Calculated properties

Compound	Space group	Theory	Result
Ga<sub>2</sub>Cu<sub>3</sub>	#12	DFT-r2SCAN	Cu 3d orbital occupancy per atom 9.7; band center ε_3d − E<sub>F</sub> of occupied Cu states -3.69 eV; Ga 4s orbital occupancy per atom 1.2; band center ε_4s − E<sub>F</sub> of occupied Ga states -7.22 eV; Ga 4p orbital occupancy per atom 2.6; band center ε_4p − E<sub>F</sub> of occupied Ga states -4.49 eV
WAgCl<sub>6</sub>	#2	r2SCAN+U+rVV10	net spin moment 0.12 μB per atom
FeGe	#62	DFT-r2SCAN	ε<sub>2</sub>^inter(3 eV) 13; ε<sub>2</sub>^inter(5 eV) 13
Ti2GeSi3	Pmmn	DFT-r2SCAN	ε<sub>2</sub>^inter(3 eV) 20; ε<sub>2</sub>^inter(5 eV) 18